monoclinic HfO2, La dopant on a Hf site next to a H interstitial (La_Hf–H_i), charge state 0 / r²SCAN (remark: such values missed their lab check) / initial-state O 1s binding-energy shift from the perfect crystal (one atom 1.3 Å from the defect's centre) 1.30 eV / initial-state O 1s binding-energy shift from the perfect crystal (one atom 2.0 Å from the defect's centre) -0.13 eV / initial-state O 1s binding-energy shift from the perfect crystal (one atom 2.2 Å from the defect's centre) -0.23 eV / initial-state O 1s binding-energy shift from the perfect crystal (one atom 2.3 Å from the defect's centre) -0.21 eV / initial-state O 1s binding-energy shift from the perfect crystal (one atom 2.6 Å from the defect's centre) 0.13 eV / initial-state O 1s binding-energy shift from the perfect crystal (one atom 2.9 Å from the defect's centre) -0.35 eV
HfZrO4 (space group Pc, #7), Y dopant on a Zr site next to an Y dopant on a Zr site (YZr–YZr), ferroelectric orthorhombic phase with alternating (001) planes of Hf and Zr, q = 0 / r²SCAN (remark: such values missed their lab check) / initial-state O 1s binding-energy shift from the perfect crystal (one atom 4.0 Å from the defect's centre, the 2nd highest in value of 3 sorts there) -0.20 eV / initial-state O 1s binding-energy shift from the perfect crystal (one atom 4.0 Å from the defect's centre, the highest in value of 3 sorts there) -0.05 eV / initial-state O 1s binding-energy shift from the perfect crystal (one atom 4.2 Å from the defect's centre) 2.87 eV
monoclinic ZrO2, La dopant on a Zr site next to a vacancy on the O sublattice (LaZr–VO), net charge -1, at the O lattice position having 3 Zr atoms 2.05 to 2.16 Å away / r²SCAN (remark: such values missed their lab check) / initial-state O 1s binding-energy shift from the perfect crystal (mean over 2 atoms 3.3 Å from the defect's centre, the lower in value of 2 sorts there) -0.43 eV / initial-state O 1s binding-energy shift from the perfect crystal (one atom 3.3 Å from the defect's centre, the higher in value of 2 sorts there) -0.14 eV / initial-state O 1s binding-energy shift from the perfect crystal (one atom 3.4 Å from the defect's centre) 0.01 eV / initial-state O 1s binding-energy shift from the perfect crystal (one atom 3.9 Å from the defect's centre) -0.05 eV / initial-state O 1s binding-energy shift from the perfect crystal (one atom 4.9 Å from the defect's centre) -0.33 eV
alpha-SnO, Na dopant on a Sn site next to a vacancy on the O sublattice (NaSn–VO), charge state +1 / r²SCAN (remark: such values missed their lab check) / initial-state O 1s binding-energy shift from the perfect crystal (one atom 2.2 Å from the defect's centre, the lower in value of 2 sorts there) -0.11 eV / initial-state O 1s binding-energy shift from the perfect crystal (one atom 2.2 Å from the defect's centre, the higher in value of 2 sorts there) -0.05 eV / initial-state O 1s binding-energy shift from the perfect crystal (one atom 3.0 Å from the defect's centre) -0.23 eV / initial-state O 1s binding-energy shift from the perfect crystal (one atom 3.2 Å from the defect's centre, the lower in value of 2 sorts there) 0.21 eV / initial-state O 1s binding-energy shift from the perfect crystal (one atom 3.2 Å from the defect's centre, the higher in value of 2 sorts there) 0.27 eV / initial-state O 1s binding-energy shift from the perfect crystal (mean over 2 atoms 4.1 Å from the defect's centre) 0.28 eV
beta-Ga2O3 (space group C2/m), Te on O's site, charge +2, on the O site with 3 Ga at 1.84 to 1.94 Å / r²SCAN (remark: such values missed their lab check) / initial-state O 1s binding-energy shift from the perfect crystal (one atom 2.0 Å from the defect's centre) 2.14 eV / initial-state O 1s binding-energy shift from the perfect crystal (one atom 2.8 Å from the defect's centre) 0.64 eV / initial-state O 1s binding-energy shift from the perfect crystal (one atom 2.9 Å from the defect's centre) 0.70 eV / initial-state O 1s binding-energy shift from the perfect crystal (one atom 3.0 Å from the defect's centre) 0.60 eV / initial-state O 1s binding-energy shift from the perfect crystal (one atom 3.1 Å from the defect's centre, the 3rd highest in value of 3 sorts there) 0.44 eV / initial-state O 1s binding-energy shift from the perfect crystal (one atom 3.1 Å from the defect's centre, the 2nd highest in value of 3 sorts there) 0.57 eV
α-Al2O3 (space group R-3c), F on O's site next to Zr on Al's site, charge -2 / r²SCAN (remark: such values missed their lab check) / initial-state O 1s binding-energy shift from the perfect crystal (one atom 3.1 Å from the defect's centre, the 2nd highest in value of 3 sorts there) -0.82 eV / initial-state O 1s binding-energy shift from the perfect crystal (one atom 3.1 Å from the defect's centre, the highest in value of 3 sorts there) -0.70 eV / initial-state O 1s binding-energy shift from the perfect crystal (one atom 3.2 Å from the defect's centre) -1.14 eV / initial-state O 1s binding-energy shift from the perfect crystal (one atom 3.4 Å from the defect's centre) -1.18 eV / initial-state O 1s binding-energy shift from the perfect crystal (one atom 3.5 Å from the defect's centre) -0.71 eV